Computed values

a shorted capacitor of polar (Pca21) Hf0.5Zr0.5O2 (111) between Pt(111) electrodes (6 cation planes thick, ordered alloy, fcc Pt strained to fit the film, abrupt single-domain model, polarization counted from cubic fluorite, with La in place of all the outermost cations and 1/2 O removed for each outermost cation at its top interface, polarized toward the top interface, at the interface that the polarization points toward) was studied in r²SCAN+rVV10 (remark: not checked against measurements; an electrode reconstructed), where its areal number density of film O to electrode Pt contacts equals 4.4 per nm², its d_min(O_film–Pt_electrode) equals 2.05 Å, its mean interfacial bond length between film O and electrode Pt equals 2.07 Å, its areal number density of film La to electrode Pt contacts equals 42.0 per nm², its d_min(La_film–Pt_electrode) equals 2.94 Å and its mean interfacial bond length between film La and electrode Pt equals 3.61 Å.